DFT results

Compound & System & Functional & Remark & Result \\
\hline
a free-standing (111) film of 6 cation layers cut from polar orthorhombic (Pca21) HfO2 & polar axis c, with 1 × (OH⁻ added on the positive face and H⁺ added on the negative face), doped with 1 La for Hf and 1 interstitial H per 45 Å² cell, dopants in the outermost cation layer at the polarization's negative face & r²SCAN on r²SCAN+rVV10 geometries & not checked against measurements & dissolution energy of hexagonal La2O3 together with H2O (displaced host cations form monoclinic HfO2) -1.787 eV per La \\
freestanding anatase-phase (I41/amd) TiO2 nanosheet with (101) faces and 6 cation layers & 2×1 cell, bare, 2 La on Ti sites and 1 O vacancy per 39 Å² cell, dopants in the middle layers & one-shot HSE06 on r²SCAN+rVV10 orbitals and geometries & not checked against measurements & solution energy (taking up hexagonal La2O3 and giving off rutile TiO2) 0.443 eV per La \\
freestanding (-111)-oriented monoclinic Hf0.5Zr0.5O2 (P21/c) thin film with a thickness of 6 cation layers & Hf and Zr in alternate planes, with 2 H2O taken up on each face, doped with 1 La for Hf and 1 interstitial H per 44 Å² cell, dopants in the second cation layer at the face with the higher vacuum level before doping & PBEsol on r²SCAN+rVV10 geometries & not checked against measurements & dissolution energy of hexagonal La2O3 together with H2O (displaced host cations form monoclinic HfO2) 0.656 eV per La \\
a free-standing (001) film of 6 cation layers cut from monoclinic (P21/c) ZrO2 & 2×1 cell, bare, doped with 1 La for Zr and 1 interstitial H per 54 Å² cell, dopants in the outermost cation layer & r²SCAN+rVV10 & not checked against measurements & dissolution energy of hexagonal La2O3 together with H2O (displaced host cations form monoclinic ZrO2) -2.043 eV per La; dopant-induced shift in the vacuum-level step ΔE_vac (dopant side minus far side) -1.06 eV \\